Computed values

[r²SCAN+U] Ni2AlO4 (Fd-3m): net spin moment = 0.43 μ_B/atom
[DFT-r2SCAN] GdV (P4/nmm): net spin moment = 3.82 μ_B/atom
[DFT-r2SCAN] NbCoOs (Imma): net spin moment = 0.57 μ_B/atom
[DFT-r2SCAN] BaAu2NbS4 (Cm): net spin moment = 0.00 μ_B/atom
[DFT-r2SCAN] SrIr2O5 (P4bm): net spin moment = 0.20 μ_B/atom
[DFT-HSE06] VBO4 (C2221): net spin moment = 0.00 μ_B/atom
[r²SCAN+rVV10] Cu2Fe2WS5 (P-1): net spin moment = 0.01 μ_B/atom
[DFT-PBEsol] MnRhAl2 (I4/mmm): net spin moment = 0.00 μ_B/atom